Simulation summary

Compound & System & Method & Remark & Lower limit of the common logarithm of the W(110)-to-SiO2 uptake-rate ratio at 250 °C & Upper limit of log10 of the uptake rate on W(110) over that on SiO2 at 250 °C \\
\hline
bare W(110) versus amorphous SiO2 with 4.1 OH per nm² & initial uptake of HfCl4 after the inhibitor HCOOH (100 Pa; a layer with a one-molecule gap in each cell wherever it stays), precursor at 10 Pa & transition-state theory on r2SCAN+rVV10 (no better than guessing on published processes) & this method missed its lab check on sticking probabilities; first steps on ideal surfaces, not a film's selectivity; one patch of a glass that a learned potential made; the limits are for a further step that takes 1 s or no time; the slab has a lower form; this approach missed its lab check on selectivity; uptake on SiO2 may be too low; uptake on W(110) is rough & -9.7 & 0.0 \\